DFT results

Q: What does r2SCAN meta-GGA give for an O atom (bonded to 2 In and 1 Zn; 2.73 Å from the defect) at interstitial H (charge -1; as H on metal; nearest metals In at 1.8 Å, In at 2.0 Å, In at 2.9 Å, Zn at 3.0 Å and Zn at 3.0 Å) in amorphous oxide with a metal composition of In:Ga:Zn = 1:1:2 (remark: such values missed their lab check; a learned potential made the glass; usually not the lowest form at this charge; includes a lasting rearrangement of the glass)?
A: The quadrupole coupling C_Q of ¹⁷O is 5.43 MHz and the field-gradient asymmetry η is 0.23.

Task: estimate the ωB97M-V/SMD//B3LYP-D4 with no outer waters result for the aqueous conversion of [TaO(OH)3(H2O)2] (distorted octahedral, singlet) to [Ta(OH)5(H2O)] (octahedral, singlet) (balanced by liquid water) (remark: not checked against measurements).
Answer: standard Gibbs energy change at 25 °C -6.3 kJ/mol